MoB (001)/ZnO (10-10) stack
functional: r²SCAN+rVV10
remark: this method failed a lab check: work of separation
ideal work of separation: 1.65 J m-2

TlCl (100)/SrO (100) stack
functional: r²SCAN+rVV10
ideal work of separation: 0.287 J m-2
minimum distance across the interface d_min: 2.86 Å
dipole potential step across the interface: 0.703 eV